| Crystal | System | Functional | Remark | Result |
|---|---|---|---|---|
| missing O atom with H added, near the boundary of amorphous HfO₂ on amorphous InGa₃Zn₂O₈ | within non-crystalline InGa₃Zn₂O₈, 2.5 Å from interface no. 1 | HSE06 hybrid DFT | one site in one model; one charge is only metastable; the glass itself may hold the carrier; the passivant doesn't stay bonded at the defect; includes a wider rearrangement of the stack; this method missed its lab check | trap energy E_T − E_V for the +3/+1 transition, with respect to the a-InGa₃Zn₂O₈ valence band 3.07 eV |
| W substituting for Ga near the a-Al₂O₃/a-InGa₃Zn₂O₈ interface | within non-crystalline InGa₃Zn₂O₈, 0.6 Å from interface no. 1 | TASK | one site in one model; a metastable level in HSE06; the glass itself may hold the carrier; includes a wider rearrangement of the stack; the same calculation in HSE06 missed its lab check | trap energy E_T − E_V for the +2/+1 transition, with respect to the a-InGa₃Zn₂O₈ valence band 2.54 eV |